First-principles data

[DFT (r2SCAN)] Fe4Al3 [I4/mmm], +4.5% uniaxial deformation along [001]: lowest ω_opt(Γ) (< 0 if imaginary) = 124.8 cm-1
[DFT (r2SCAN)] Ba2NI [R-3m]: lowest ω_opt(Γ) (< 0 if imaginary) = 51.91 cm-1